Q: What does r²SCAN give for SrCuSb (space group #129)?
A: The theoretical E$_g$ is 0.00 eV.

Q: What does HSE06 give for the (001) facet of In$_2$ZrCl$_6$ (space group #12) (22.9 Å film) (remark: doubtful: the cell may not be fully relaxed)?
A: The theoretical E$_g$ is 3.35 eV.

Q: What does r²SCAN give for the (001) facet of LuNiAl$_2$ (space group #63) (16.9 Å film)?
A: The theoretical E$_g$ is 0.00 eV.

Q: What does HSE06 give for the (0001) facet of Ba$_3$IrC$_3$N$_3$ (space group #176) (11.4 Å film)?
A: The theoretical E$_g$ is 0.49 eV.

Task: estimate the HSE06 result for Pu4O4I3Cl (space group I4mm) (remark: doubtful).
Answer: theoretical E$_g$ 1.59 eV

Q: What does HSE03 give for the (100) facet of AgInBi (space group #71) (8.3 Å film)?
A: The theoretical E$_g$ is 0.00 eV.

Task: estimate the HSE06 result for NdAgSn (space group #186).
Answer: theoretical E$_g$ 0.00 eV

Q: What does HSE06 give for Hf3TaRh2 (space group P4/mmm)?
A: The theoretical E$_g$ is 0.00 eV.